{"compound": "diffusion of the N vacancy along the Σ13 (320)[001] symmetric tilt grain boundary in rock-salt TiN", "method": "DFT-PBEsol", "remark": "not checked against measurements", "point-defect segregation energy from bulk TiN (negative if exothermic) [eV]": -0.40}